DFT results

When the gas-phase dissociative ionization e⁻ + Ir(OMe)3 → Ir(OMe)2 + OCH3⁺ (rearranged) + 2 e⁻ is calculated with r2SCAN-D4//ωB97X-D3(BJ) (remark: not checked against measurements; a ground state's spin is unsure), the thermochemical threshold energy at 0 K is 10.25 eV.